Computed values

formula; symmetry; case; functional; remark; result; experiment
Ti3Ca2O8; Cmmm; -; HSE06; -; theoretical direct band gap 3.53 eV; -
SnPbS2; P21/c; -; r2SCAN+rVV10; -; magnetic moment 0.0 Bohr magnetons per atom; -
Ni20Mg3B6; Fm-3m; -; PBEsol; -; incompressibility 217 GPa; -
cobalt monogermanide (CoGe); P-62m; -; PBEsol; -; "density ρ 8.15 g/cm^3; formation energy with respect to competing phases -47 meV/atom; density of states at the Fermi energy 0.29 per eV per atom"; CoGe (Ni3Sn4 type, C2/m): density = 8.24 g/cm³ (pycnometric)
ZnAgSb; P-43m; -; r2SCAN; -; average volume per atom 21 Å³ per atom; -
Zr3SeS5; Pmn21; -; r2SCAN+rVV10; -; magnetic moment 0.0 Bohr magnetons per atom; -
Fe4Ba4O11; I4/mmm; -; r2SCAN; -; incompressibility 121 GPa; -
Zr2CuN3; R-3m; -; r2SCANh; -; average volume per atom 13 Å³ per atom; -
Zn2BaSe3; Pmn21; wavelength: 355, thickness: 2000, diameter: 80, bias: 5, gap: HSE06, bands: semilocal, shift: 0.9; HSE06, with r2SCAN's spin-orbit correction and a shift set by hand; with an input set by hand; theoretical photodiode band gap 3.26 eV; -
CsScSe2O6; Pnma; -; r2SCAN+rVV10; -; E_form -1.9 eV atom⁻¹; -
Mo2HgTe4; R-3m; -; r2SCAN+rVV10; -; "density ρ 8.14 g/cm^3; formation energy with respect to competing phases 16 meV/atom; cohesive energy E_c 3.50 eV atom⁻¹"; -
PdLa; Pm-3m; -; r2SCAN; -; "density ρ 8.25 g/cm^3; formation energy with respect to competing phases 77 meV/atom; cohesive energy E_c 4.78 eV atom⁻¹; density of states at the Fermi energy 0.78 per eV per atom"; -